Computed values

## Sc4InN5 [C2/m]
GGA-PBEsol results
cell volume per atom: 11.5 Å³/atom